Simulation summary

We ran DFT (PBEsol) on CuGaW2O6 (space group R3) and found that its ΔE_f is -1.52 eV atom⁻¹.

When PdAuIn2 (space group P4/mmm) is calculated with HSE06 hybrid DFT, the ΔE_f is -0.42 eV atom⁻¹.